First-principles data

PBE gives LaBrCl2 in Pm (+3% uniaxial strain along [100]) a strain energy E$_{s}$ of 2.177 meV/atom and an applied uniaxial stress (σ > 0 for tension) of 0.779 GPa. PBE predicts that tetragonal YC$_{2}$ in I4/mmm (biaxially strained by +3% in the (100) plane, cell otherwise fixed) (remark: doubtful) has a strain energy E$_{s}$ of 23.96 meV/atom. PBE gives Ba$_{3}$BPO$_{3}$ in P6$_{3}$/mmc (biaxial ε$_{∥}$ = +1%, (0001) plane) a strain energy E$_{s}$ of 1.685 meV/atom and an average in-plane stress (tensile positive) of 1.138 GPa. GFN1-xTB (tight binding) predicts that ordered Hf$_{0.25}$Ti$_{0.75}$N in C2/m (biaxial ε$_{∥}$ = +1.5%, (001) plane) has a strain energy E$_{s}$ of 5.560 meV/atom and an average in-plane stress (tensile positive) of 5.644 GPa. PET-MAD-S 1.6 (machine-learned potential) gives In$_{3}$AlGaAs$_{5}$ in Cm (uniaxial [010] strain of +0.5%) a strain energy E$_{s}$ of 0.164 meV/atom and an applied uniaxial stress (σ > 0 for tension) of 0.403 GPa. PET-OMAD-S (machine-learned potential) predicts that LaAu in Cmcm (under +2.25% shear between [100] and [001]) (remark: doubtful: it relaxed to a cell whose proportions differ from the given one's by over 8%) has a strain energy E$_{s}$ of 0.940 meV/atom and a shearing stress (τ) of 0.494 GPa. PET-MAD-S 1.6 (machine-learned potential) predicts that MoCrNi$_{2}$ in P4/mmm (biaxial ε$_{∥}$ = +2.4%, (001) plane) has a strain energy E$_{s}$ of 14.67 meV/atom and an average in-plane stress (tensile positive) of 7.345 GPa. rev-vdW-DF2 gives 2H-MoTe$_{2}$ (biaxial ε$_{∥}$ = +1%, (0001) plane) a strain energy E$_{s}$ of 2.207 meV/atom and an average in-plane stress (tensile positive) of 1.453 GPa. PET-OMAD-S (machine-learned potential) gives Ti$_{3}$Nb$_{3}$Al$_{2}$C$_{4}$ in P$\bar{3}$m1 (biaxial ε$_{∥}$ = +2%, (0001) plane) a strain energy E$_{s}$ of 10.32 meV/atom and an average in-plane stress (tensile positive) of 6.208 GPa. LDA predicts that Tl$_{2}$Ga$_{2}$SeTe$_{3}$ in Fmm2 (biaxial ε$_{∥}$ = -1%, (100) plane) has a strain energy E$_{s}$ of 1.093 meV/atom and an average in-plane stress (tensile positive) of -0.641 GPa. CHGNet 0.3.0+D3(BJ) (machine-learned potential) gives W$_{2}$MoS$_{6}$ in Cm (biaxial ε$_{∥}$ = +2.4%, (001) plane) a strain energy E$_{s}$ of 5.795 meV/atom and an average in-plane stress (tensile positive) of 2.187 GPa. PET-MAD-S 1.6 (machine-learned potential) gives a 2D form of SbVC$_{2}$ (ε$_{biax}$ = +1.2% in plane) a strain energy E$_{s}$ of 5.171 meV/atom and an average in-plane stress σ$_{2D}$ (+ tensile, − compressive) of 2.816 N/m. LDA predicts that ordered Ge$_{0.75}$Si$_{0.25}$ in R3m (biaxially strained by -2.25% in the (0001) plane, cell otherwise fixed) has a strain energy E$_{s}$ of 14.72 meV/atom and an average in-plane stress (tensile positive) of -5.207 GPa. PET-OMat-S (machine-learned potential) predicts that NbVO$_{5}$ in Cm (biaxial ε$_{∥}$ = -0.8%, (001) plane) has a strain energy E$_{s}$ of 1.532 meV/atom and an average in-plane stress (tensile positive) of -2.199 GPa. r2SCAN+D3(BJ) predicts that Sb4S3Te3 in C2/m (+2% biaxial strain in the (001) plane, other dimensions held) has a strain energy E$_{s}$ of 4.917 meV/atom and an average in-plane stress (tensile positive) of 1.270 GPa. PET-OMat-S (machine-learned potential) gives In$_{5}$Sb$_{4}$Bi in Imm2 (biaxially strained by +1.5% in the (001) plane, cell otherwise fixed) a strain energy E$_{s}$ of 3.655 meV/atom and an average in-plane stress (tensile positive) of 1.042 GPa. rigid-ion Morse (force field) gives Li$_{2}$NiZrO$_{4}$ in C2/m (uniaxial [010] strain of -0.8%) a strain energy E$_{s}$ of 0.527 meV/atom and an applied uniaxial stress (σ > 0 for tension) of -2.086 GPa. MACE-MPA-0 (machine-learned potential) predicts that La$_{2}$In in P6$_{3}$/mmc (biaxial ε$_{∥}$ = +1%, (0001) plane) has a strain energy E$_{s}$ of 1.676 meV/atom and an average in-plane stress (tensile positive) of 0.816 GPa. SevenNet-l3i5+D3(BJ) (machine-learned potential) gives ordered Sn$_{0.5}$Si$_{0.5}$O$_{2}$ in P2$_{1}$ (biaxial ε$_{∥}$ = -0.5%, (010) plane) a strain energy E$_{s}$ of 0.130 meV/atom and an average in-plane stress (tensile positive) of -0.302 GPa. PET-OMat-S (machine-learned potential) predicts that Nb$_{2}$O$_{5}$ in Pmmn (biaxial ε$_{∥}$ = -3%, (010) plane) has a strain energy E$_{s}$ of 17.94 meV/atom and an average in-plane stress (tensile positive) of -6.978 GPa. MACE-MPA-0 (machine-learned potential) gives WO$_{3}$ in P$\bar{4}$2$_{1}$m (uniaxial [110] strain of +1.5%) (remark: doubtful) a strain energy E$_{s}$ of 1.409 meV/atom and an applied uniaxial stress (σ > 0 for tension) of 1.966 GPa. MACE-MPA-0 (machine-learned potential) predicts that Pb$_{2}$TiSnO$_{6}$ in I4mm (biaxial ε$_{∥}$ = +1.6%, (001) plane) has a strain energy E$_{s}$ of 4.279 meV/atom and an average in-plane stress (tensile positive) of 3.220 GPa. rev-vdW-DF2 predicts that Mo3ReS6Se2 in P3m1 ((0001) plane strained biaxially by +4.5%) has a strain energy E$_{s}$ of 42.70 meV/atom and an average in-plane stress (tensile positive) of 7.573 GPa. SevenNet-0 (machine-learned potential) predicts that Ba$_{2}$TiSnO$_{6}$ in P4/mmm (uniaxial [100] strain of +0.75%) has a strain energy E$_{s}$ of 0.493 meV/atom and an applied uniaxial stress (σ > 0 for tension) of 1.505 GPa.